[HSE06 on r2SCAN geometries] amorphous InGaZnO4, O atom (bonded to 1 In and 2 Ga; 2.30 Å from the defect) at an O vacancy holding two H (charge 0; as two H on metals; the missing O was bonded to 3 In and 1 Ga; nearest metals Ga at 1.7 Å, In at 2.1 Å, In at 2.3 Å, In at 2.6 Å and Zn at 3.4 Å) (remark: such values missed their lab check; a learned potential made the glass): C_Q(¹⁷O) = 6.49 MHz